DFT results

Compound, Case, Functional, Remark, "G_rel of the reactant complex (RC) at 25 °C, with the infinitely separated reactants set to zero [kJ/mol]", "Gibbs energy of activation Δ‡G for TS1 measured from the isolated reactants (formation of the Si-O bond, 25 °C) [kJ/mol]", "Relative Gibbs energy of intermediate 1 (adduct, 25 °C, separated reactants = 0) [kJ/mol]", Gibbs free energy of TS2 (Si–Si bond cleavage) relative to the separated reactants at 25 °C [kJ/mol], "ΔG of the second intermediate vs. separated reactants (bond broken, new group bound to the center, 25 °C) [kJ/mol]", Free energy of the H-transfer transition state TS3 relative to the isolated reactants at 25 °C [kJ/mol]
cleavage of the Si–Si bond in the Si cluster model SiH₂(OH)-SiH₃ by aqueous OH⁻, "3 further explicit waters, etchant at 1 mol/L, associative path", ωB97M-V/SMD//B3LYP-D4, this method missed its lab check, -9.9, 40.1, 11.6, 16.9, -14.7, -12.1